Calculated properties

* Ni(CH2CHCH2)* dissociation to Ni* + CH2CHCH2* over Al/Ni-terminated NiAl(110): optB88-vdW//rev-vdW-DF2 (remark: the same calculation in rev-vdW-DF2 missed its lab check) activation energy (Ea) relative to the adsorbed reactant state 1.29 eV
* AlMe3 adsorbed on Si(111), with one OH on each top Si atom, intact molecule, surface coverage 0.87 nm^-2: r2SCAN+rVV10 (remark: not checked against measurements; an idealized termination) adsorption energy relative to ½ Al2Me6 -0.61 eV
* amorphous Si2N2O surface terminated with 1.7 NH2, 3.4 OH and 3.4 NH groups per nm², reaction O-H* + SiH3Cl → O-SiH3* + HCl, 1.18 nm² surface unit cell, gas-phase pressure of 10 Pa: transition-state theory on optB88-vdW//r2SCAN+rVV10 (remark: r2SCAN+rVV10 missed its lab check on sticking probabilities; its edge-sharing tetrahedra may be unusually reactive; one patch of a glass that a learned potential made; the slab has a lower form; with estimated vibrations) log10(net TOF / s⁻¹) at 150 °C, without competing reactions -2.8, log10(net TOF / s⁻¹) at 250 °C, without competing reactions -2.2, log10(net TOF / s⁻¹) at 350 °C, without competing reactions -1.8, log10(net TOF / s⁻¹) at 450 °C, without competing reactions -1.5
* bare Ru(0001) slab, reaction Ru(tmm)(CO)3 → Ru(tmm)(CO)2* + CO* (Ru(tmm)(CO)3 = tricarbonyl(trimethylenemethane)ruthenium) at a full inhibitor layer of isopropanol (bound by iPrOH → C3H7O* + ½ H2; 3.8 per nm²), less one molecule per cell,, 1.57 nm² surface unit cell, gas-phase pressure of 10 Pa: transition-state theory on r2SCAN+rVV10 (remark: not checked against measurements; an unconfirmed saddle; the inhibitors move aside, over an unknown barrier; the product can fall back, so it assumes a further step that takes 1 s; with estimated vibrations) log10(net TOF / s⁻¹) at 150 °C, without competing reactions 0.7, log10(net TOF / s⁻¹) at 250 °C, without competing reactions 0.6, log10(net TOF / s⁻¹) at 350 °C, without competing reactions 0.5